4H-carborundum (P6_3mc, No. 186), Be–Mg defect pair (Be(Si)–Mg(Si)), 4H polytype, charge 0, spin 1, on the hexagonal site of Si and the hexagonal site of Si, about C1 symmetry, nucleus: C with 4 Si at 1.88 to 1.90 Å, 2.91 Å from the atom with the most spin / r2SCAN on HSE06 geometries (remark: may be spin-contaminated; in a test radical the isotropic part was over 25% off the all-electron value) / isotropic ¹³C hyperfine coupling a: 9.08 MHz / axial ¹³C hyperfine coupling b (A∥ = a + 2b): 5.19 MHz
zinc(II) oxide, vanadium substituting for Zn, most stable geometry for each charge state / DFT-HSE06 (remark: not checked against measurements) / lowest principal value of the elastic dipole (positive if it expands the crystal) (charge +2, Fermi level at the valence band top): 4.0 eV / middle principal value of the elastic dipole (positive if it expands the crystal) (charge +2, Fermi level at the valence band top): 6.5 eV / highest principal value of the elastic dipole (positive if it expands the crystal) (charge +2, Fermi level at the valence band top): 7.3 eV
first transition state in the aqueous oxidation of the Si-H bond of Si(OH)-H on an edge of a ten-atom cage cut from silicon and capped with H, as on a (100) face (a cluster model of silicon) by peracetic acid with HF, 3 further explicit waters, etchant at 1 mol/L, its parts already together, multistep oxidation; at this point: Si-O forms and 2 H transfers / B3LYP-D4/C-PCM / Si-H distance (bond to the leaving group): 1.480 Å / magnitude of the imaginary frequency: 410 cm-1 / Si-O distance (forming bond): 2.231 Å / angle between the forming bond and the bond to the leaving group: 79 degrees
Si-Si bond cleavage in Si(OH)3-SiH2F (a cluster model of silicon) by HF2⁻ in aqueous solution, 3 additional explicit H₂O, etchant at 1 mol L⁻¹, associative reaction path / r2SCAN-D4/SMD//B3LYP-D4 (remark: this method missed its lab check; the change with temperature is unreliable) / log10 of the Eyring rate per bond in s⁻¹ (80 °C, 1 mol/L of etchant): 3.2
amorphous oxide of Ga and Zn in the atomic ratio 1:2, O atom (bonded to 1 Ga and 3 Zn at 1.84 to 2.19 Å), quenched structure 5, no defects / HSE06 on r2SCAN geometries (remark: such values missed their lab check; a learned potential made the glass) / quadrupole coupling C_Q of ¹⁷O: -2.21 MHz
β-Si3N4(0001) termination carrying 6.0 NH2 + 6.0 NH per nm², Mo atom (in a molecule with no bond to the surface; bonded to 4 N) of intact adsorbed Mo(NtBu)2(NMe2)2, 0.67 nm⁻² coverage / r2SCAN ΔSCF on r2SCAN+rVV10 geometries (remark: not checked against measurements; less sure for a transition metal in a compound) / core-level Mo 3d5/2 binding-energy shift (relative to Mo bonded to 4 N in gaseous Mo(NtBu)2(NMe2)2): -0.50 eV / initial-state part of the Mo 3d5/2 shift (relative to Mo bonded to 4 N in gaseous Mo(NtBu)2(NMe2)2): 0.21 eV / final-state (screening) part of the Mo 3d5/2 shift (relative to Mo bonded to 4 N in gaseous Mo(NtBu)2(NMe2)2): -0.71 eV
α-cristobalite SiO2(101) at a single-silanol coverage of 4.9 groups/nm², etch step (*O)SiF3 + H2O(g) + H2O(g) → *OH + H2O(g) + SiF3(OH)(g) (H2O breaking the last Si-O back bond, with a second H2O as the proton's relay; once the site has reacted with 2 HF), 1.63 nm² slab model / HSE06-D3(BJ)//r2SCAN+rVV10 (remark: r2SCAN+rVV10 missed its lab check on barriers; a higher saddle may lie on the way; the saddle covers only a later part of the step) / activation barrier (from the adsorbed state): 1.17 eV / transition-state energy (relative to the separated reactants): -0.22 eV / overall barrier (largest rise from any state to a later one, desorption included): 1.60 eV
amorphous InGaZnO_x (In/Ga/Zn molar ratio 5/1/6), O atom (bonded to 3 In and 1 Zn; 3.28 Å from the defect) at an O vacancy holding one H (charge +1; as H on metal; the missing O was bonded to 3 In and 1 Zn; nearest metals Zn at 2.0 Å, In at 2.3 Å, In at 2.4 Å, In at 2.8 Å and In at 2.8 Å) / HSE06 on r2SCAN geometries (remark: such values missed their lab check; a learned potential made the glass) / quadrupole coupling C_Q of ¹⁷O: -1.94 MHz